DFT results

Within r²SCAN+rVV10, polar orthorhombic ZrO2 (space group 29) with a cation-site Ce fraction of 6.25% ((001) film with ε_xx = ε_yy = -2% in the film plane, one Zr30Ce2O64 SQS supercell, homogeneous reversal, former spacer layers carrying the polarization afterwards and former polar layers acting as spacers) is found to have an anion switching displacement relative to the cations (mean) of 0.587 Å and an effective charge of an anion over its travel of -2.04 e.
The etch step *AlCl + *Cl → AlCl2(g) (the Al is an adatom, and takes Cl from the terrace) on NiAl(110) with 4.3 Cl per nm² on the terrace (0.92 nm² surface cell) was studied in rev-vdW-DF2//r²SCAN+rVV10 (remark: not checked against measurements; a higher saddle may lie on the way; the open-shell product is less sure), where its overall barrier including desorption (largest rise from any state to a later one) equals 3.10 eV.
The band of the in-plane vibration of H bonded to three Ru (the higher in wavenumber of 2 such; one mode per cell) at the reacting site before the step Me* + H* → CH4 (earlier: CH4 dissociates at a bond to H) on pristine Ru(0001) slab (cell area 1.0 nm²) was studied in rev-vdW-DF2 (remark: not checked against measurements), where its IR band intensity per simulation cell (electric field along the surface normal) equals 0.1 km/mol.
Within DFT (PBEsol), Cl_Ni in Ni5Al3 [Cmmm] (the 4e Ni site, with the a axis shorter than b) (remark: not checked against measurements) is found to have a defect formation energy relative to the lowest-energy Cl site at the Ni-rich limit where a native defect becomes spontaneous of 0.55 eV, a defect formation energy relative to the lowest-energy Cl site at the Al-rich limit where a native defect becomes spontaneous of 0.00 eV and a relative formation energy of Cl (most stable site = 0) at chemical potentials midway between the two limits of 0.09 eV.
Within r²SCAN+rVV10 + harmonic transition-state theory on rescaled r²SCAN geometries and vibrations, interstitial oxygen (O_i) diffusion in TaN [P-6m2] (H2O/H2 atmosphere with 1 bar of each gas, along the fastest direction [001], extrapolated from the dilute regime assuming no compound forms) (remark: not checked against measurements; a lower path may have been missed) is found to have a log₁₀[Φ/(atoms m⁻¹ s⁻¹)] at 100 °C of -68.1, a log₁₀[Φ/(atoms m⁻¹ s⁻¹)] at 400 °C of -28.8 and a log₁₀[Φ/(atoms m⁻¹ s⁻¹)] at 800 °C of -10.4.
Within harmonic transition-state theory on rev-vdW-DF2, the surface step cyclo[CH(SiH2)CHCHCHCH]* → (Cp)* + SiH2* on the Si-terminated C54-TiSi2(111) surface (remark: this method missed its lab check on barriers) is found to have a log10 k_fwd (s⁻¹) at 200 °C of 8.9, a log10 k_fwd (s⁻¹) at 300 °C of 9.5 and a log10 k_fwd (s⁻¹) at 400 °C of 9.9.
The reaction HfCl4 → HfCl3* + Cl* at a full inhibitor layer of acetylacetone (enol) (bound by Hacac + OH* → C5H7O2* + H2O; 2.5 per nm²) on disordered RuO2 adlayer on Ru(0001) with surface OH coverage of 3.8 per nm² (model of native RuOx on Ru) (1.57 nm² supercell) was studied in r²SCAN+rVV10 (remark: one patch of a glass that a learned potential made), where its reacting Hf···Cl separation at the transition state equals 3.36 Å, its reacting Hf···O separation at the transition state equals 2.10 Å and its reacting Cl···Ru separation at the transition state equals 2.39 Å.
A Zn atom (neighbours O at 1.92, 1.92, 1.99 and 2.08 Å; nearest metal Ga at 3.04 Å; 3.24 Å from the defect) at interstitial H (charge 0; as H on metal; nearest metals Zn at 1.6 Å, In at 2.1 Å, Zn at 3.2 Å, In at 3.5 Å and Ga at 3.6 Å) in low-density amorphous InGaZnO4 (4.75 g/cm³) was studied in DFT (r2SCAN) (remark: a learned potential made the glass; the structure isn't a minimum in HSE06; this form is never the stable one in HSE06), where its s-orbital spin population in the atom's PAW sphere equals -0.002 electrons, its p component of the local spin magnetization in the PAW sphere equals -0.002 electrons and its d spin density integrated over the atom's PAW sphere equals 0.013 electrons.
Within ωB97M-V//ωB97X-D3(BJ), CO⁺ formation by elimination of neutral Ni(CO)2(OH2) from gas-phase Ni(CO)3(OH2)⁺ (remark: not checked against measurements; the double hybrid and the other functionals disagree) is found to have a D(0 K) of 8.41 eV.
An O atom (bonded to 2 Ga and 1 Zn; 2.67 Å from the defect) at interstitial H (charge -1; as a hydroxyl; nearest metals Ga at 2.5 Å, Ga at 2.5 Å, Zn at 2.6 Å, Zn at 2.7 Å and Ga at 3.1 Å) in amorphous gallium zinc oxide with an atomic Ga:Zn ratio of 2:1 was studied in DFT (r2SCAN) (remark: such values missed their lab check; a learned potential made the glass; metals trap two of the electrons, and in HSE06 such forms are almost never as stable as charge +1; includes a lasting rearrangement of the glass), where its ¹⁷O quadrupole coupling constant (C_Q) equals 5.30 MHz and its asymmetry parameter of the nuclear quadrupole interaction equals 0.39.
gas-phase SiCl2(C2H4) fragmenting into SiCl(C2H4) and atomic chlorine was studied in B2GP-PLYP-D3(BJ)//ωB97X-D3(BJ) (remark: not checked against measurements), where its D_0 equals 4.51 eV.
hydrolysis of the Ti–O bond in the TiO2 cluster model Ti(OH)2F-OTi(OH)3 by H2O in aqueous solution (model with 3 extra explicit waters, bond hydrolysis in pure water) was studied in ωB97M-V/C-PCM//B3LYP-D4 (remark: this method missed its lab check; includes the metal's uptake of water; the metal may hold too few waters; forms with a further bridge, which can be much lower, were left out), where its complexation free energy at 25 °C (reactant complex minus separated reactants) equals -6.6 kJ mol⁻¹, its free energy barrier to Ti–O bond breaking measured from the isolated reactants at 25 °C equals 36.6 kJ mol⁻¹ and its ΔG of the product complex vs. separated reactants (25 °C) equals 36.4 kJ mol⁻¹.
Within rev-vdW-DF2//r²SCAN+rVV10, Ta(NtBu)(NEt2)3 adsorbed on bare α-Al2O3(0001) (intact molecule, surface coverage 0.73 nm^-2) (remark: not checked against measurements; partly dissociated, with a bond stretched by over 18%) is found to have an adsorption energy E_ads (negative = exothermic) of -3.43 eV.
A Zn atom (bonded to 4 O; 2.74 Å from the defect) at interstitial H (charge -1; as H on metal; nearest metals Zn at 1.6 Å, Zn at 1.7 Å, In at 2.7 Å, Zn at 2.7 Å and In at 2.8 Å) in amorphous indium zinc oxide with an atomic In:Zn ratio of 1:3 was studied in DFT (r2SCAN) (remark: such values missed their lab check; a learned potential made the glass; usually not the lowest form at this charge; the sign means little, as η is near 1), where its electric quadrupole interaction constant C_Q(⁶⁷Zn) equals 26.6 MHz and its asymmetry parameter of the nuclear quadrupole interaction equals 0.94.
gaseous SbH2(SH) (name: dihydrido(sulfanyl)antimony) was studied in CCSD(T)//ωB97X-D3(BJ) (remark: not checked against measurements), where its vertical IP equals 9.60 eV, its adiabatic IE equals 8.97 eV, its AEA equals 0.47 eV and its vertical detachment energy (VDE) of the anion equals 1.16 eV.
the cleavage of adsorbed COH into OH* and C* at the IrSi(011) surface terminated by Si atoms (Miller indices for b < a < c) was studied in rev-vdW-DF2 (remark: not checked against measurements), where its reaction energy for separately adsorbed reactants and products equals -0.27 eV.